DFT results

Calculations on orthorhombic ScOCl [Pmmn, no. 59] with SevenNet-l3i5+D3(BJ) (machine-learned potential) yield an average volume per atom of 19 Å^3/atom.